- defect chalcopyrite ZnGa2S4 (I-4), +2% biaxial strain in the (001) plane, other dimensions held: AM05 calculated E$_g$ 2.2 eV
- Sn (P6$_3$/mmc): DFT (LDA) compression modulus 46 GPa; vs lab value: Sn (β, I41/amd): bulk modulus = 58.2 GPa (293 K)
- MnMg$_7$ (Fm$\bar{3}$m): DFT-PBEsol (remark: not the ground state; doubtful: it includes the strain energy of another functional's geometry) ΔH$_f$ 0.2 eV/atom
- SnGeBi$_2$Te$_5$ (Cm): PET-MAD-S 1.6 (machine-learned potential) ΔH$_f$ -0.2 eV/atom
- PbSi$_5$N$_8$ (Pm): GFN1-xTB (tight binding) elastic-constant Debye temperature T$_D$ 542.5 K
- NiCoRuSi$_6$ (I4mm), at 6 GPa: DFT-PBEsol V/N 13 A^3/atom
- Hf$_2$N$_2$S (P6$_3$/mmc): DFT-PBEsol static dielectric constant 20
- ZnMgCl$_4$ (C2/m), -1.6% biaxial strain parallel to (100): MACE-MPA-0+D3(BJ) (machine-learned potential) strain energy 3.470 meV atom⁻¹, average in-plane stress (σ$_{xx}$ + σ$_{yy}$)/2 (tensile > 0) -1.649 GPa